Formula, Space group, System, Method, Remark, Result
ordered Mg0.75Cd0.25, "P6_3/mmc, No. 194", r2SCAN-optimized geometry, DFT-PBEsol, -, G/A (ballistic) across (0001) 0.528 ×10¹⁵ S/m²; G/A (ballistic) across (10-10) 0.570 ×10¹⁵ S/m²; G/A (ballistic) across (11-20) 0.587 ×10¹⁵ S/m²; G/A (ballistic) across (10-11) 0.575 ×10¹⁵ S/m²
hydroxylated (-111) face of monoclinic-phase HfO2 bearing 2.3 terminal and 2.3 bridging OH groups per square nanometer, -, "N atom (bonded to 2 C, and to Hf of the surface) of intact adsorbed pyridine, 0.76 nm⁻² coverage", r2SCAN+rVV10, -, shortest N–C bond length 1.34 Å; max. N-C bond distance 1.35 Å; N–Hf(surf) bond length 2.41 Å; height h above the top non-H atom of the adsorbate-free slab 0.7 Å
coincidence interface of Mo(110) with TiN(001), -, "12:10 lattice match, 26.2° rotation, strains of -1.9% and -4.1% in TiN", DFT-PBEsol, "the same calculation in r2SCAN missed its lab check; an idealized interface; the partner is strained, as a thick film wouldn't be", interfacial work of adhesion 2.42 J/m2; work of separation with each face keeping its interfacial atoms 3.19 J/m2
amorphous Si3N4 with 4.3 NH2 and 4.3 NH per nm², -, "tetrakis(dimethylamido)hafnium adsorbed on a full inhibitor layer of 1,2,4-triazole (bound by triazole + NH2* → C2H2N3* + NH3; 3.4 per nm²), less one molecule per cell,, 1.16 nm² cell", HSE06-D3(BJ)//r2SCAN+rVV10, not checked against measurements; one patch of a glass that a learned potential made; the slab has a lower form, energy change on adsorption of the intact molecule (negative if bound) -1.17 eV
P at the coincidence interface between Ir(111) and bcc Ta(110), -, "minimum-energy site, one solute / 0.77 nm², 6:5 surface supercell match, θ = 19.5°, Ta strains 0.8% and -1.3%", DFT-r2SCAN, "an idealized interface, with no sites tried inside the Ta", nearest Ir neighbor distance of the P solute 2.33 Å; nearest Ta neighbor distance of the P solute 2.48 Å; Bader charge on the P solute atom -0.04 e; P solute Voronoi volume 13.3 Å3
MoSi2, I4/mmm, Zn migration by the interstitial mechanism, DFT-r2SCAN, not checked against measurements, migration barrier within the (001) plane 2.40 eV; Em (3D) 3.30 eV
decomposition of the SiI adsorbate to I and Si adatoms on molybdenum (321), -, -, harmonic transition-state theory on RPBE//rev-vdW-DF2, the saddle is mainly another motion than the bond's breaking, "log10 kf(200 °C) in s⁻¹ 9.7; log10 kf(300 °C) in s⁻¹ 10.2; log10 kf(400 °C) in s⁻¹ 10.5; log10(k_rev/s⁻¹) at 300 °C, per site at unit coverages -6.6"
H/Si0.5Ge0.5(100)-(2×1) at a coverage of one H on each dimer atom, -, "etch step (*Si)2SiF2 + HF(g) → (*Si)SiF3 + *SiH (HF breaking the Si-Si back bond; once the site has reacted with 1 HF), silicon atom with starting bonds of 1.60 and 1.61 Å to fluorine and 2.34 and 2.35 Å to silicon, losing the 2.35 Å bond, 1.22 nm² simulation cell", transition-state theory on rev-vdW-DF2//r2SCAN+rVV10, r2SCAN+rVV10 missed its lab check on barriers; a lower path may exist; one random arrangement of the alloy, decadic logarithm of the barrier-crossing frequency per vacant site in s⁻¹ from the gas at 1 Torr and 25 °C -16.7; decadic logarithm of the barrier-crossing frequency per vacant site in s⁻¹ from the gas at 1 Torr and 250 °C -8.2; decadic logarithm of the barrier-crossing frequency per vacant site in s⁻¹ from the gas at 1 Torr and 600 °C -3.6; log10 of the elementary-step rate constant in s⁻¹ from the adsorbed state at T = 25 °C -11.4; log10 of the elementary-step rate constant in s⁻¹ from the adsorbed state at T = 250 °C -1.3
Ag (silver), "Fm-3m, No. 225", "freestanding 1.85 nm (100) film, 9 monolayers, 300 K, transport along [001]", RPBE on rescaled r2SCAN geometries, not checked against measurements, ballistic Landauer conductance per width 18.8 G₀/nm; Sharvin conductance per unit area 0.771 ×10¹⁵ S/m²; ballistic conductance per area normalized to the bulk value 0.937; σ/σ_bulk in the constant relaxation time approximation with τ = τ_bulk 0.881
ZnInGaO4 (indium gallium zinc oxide), "R3m, No. 160", "vanadium atom occupying an In lattice site, ordered host, defect charge +2, defect density 1E20/cm³, carrier scattering of phonons omitted, direction-averaged", r2SCAN + T-matrix and Boltzmann transport, "this method missed its lab check on dopants that give free carriers; the defect's scattering is probably a little low; the change in the bonds probably reaches beyond the atoms calculated; the real, disordered material conducts heat much less well", κ_lat at room temperature with the defect modeled as a pure force-constant perturbation 18.4 W/(m·K)
gas-phase reaction N2H4 → 2 NH2, -, -, a collision-limit estimate on ωB97M(2)//PBE0-D3(BJ) with Lindemann falloff, not checked against measurements, "upper bound on the rate constant as log10(k/s⁻¹), 300 °C, 100 Pa N2 -11.7"
bixbyite indium oxide, "Ia-3, No. 206", "(H_{i} + C_{O}) complex, charge -1, atom: In with 1 C at 2.15 Å and 5 O at 2.20 to 2.28 Å, 2.2 Å from the defect", HSE06 ΔSCF on r2SCAN geometries, "such values missed their lab check, which had only other elements", indium 3d core-electron binding energy minus its value at the same site in the defect-free lattice -0.78 eV; In 3d BE shift referenced to the mean over In sites in the pristine host -0.76 eV